Computed values

DFT (PBEsol) run on MgZnIn(11-20) surface (space group P-6m2), slab thickness = 11.6 Å finished: surface energy per unit area = 0.7 J/m2